Calculated properties

[HSE06] 3C-silicon carbide, silicon–carbon divacancy, 3C polytype, charge 0, spin 1, about C3v symmetry, nucleus: C with 3 Si at 1.83 Å, with the most spin, mean of 3 alike: isotropic HFCC for ¹³C = 70.6 MHz, axial component b of the carbon-13 hyperfine tensor (A∥ = a + 2b) = 23.0 MHz, integrated spin magnetization in the atom's Voronoi volume = 0.532 electrons, site-projected net spin of s character (PAW sphere) = 0.028 electrons, p-orbital spin population in the atom's PAW sphere = 0.265 electrons